First-principles data

Within DFT (PBEsol), rutile-structured TiO2 with Y-for-Ti and F-for-O substitutions (1 and 1, respectively, per 8-f.u. supercell) (lowest-energy configuration found, relaxed at zero stress, space group Cm, ideal rutile axes a ≤ b, single domain, clamped, 0 K) (remark: the same calculation in r2SCAN+rVV10 missed its lab check; undoped rutile TiO2 comes out much too soft) is found to have an effective k value along c over ±1 MV/cm of 60.9, an induced polarization at 1 MV/cm in the stiffer direction along the c axis of 5.29 μC/cm2, a stored energy density at 1 MV/cm along c (stiffer field polarity) of 2.63 J/cm³, a dielectric polarization induced by a c-axis bias of 1 MV/cm of the softer polarity of 5.32 μC/cm2 and a stored energy density at 1 MV/cm along c (softer field polarity) of 2.64 J/cm³.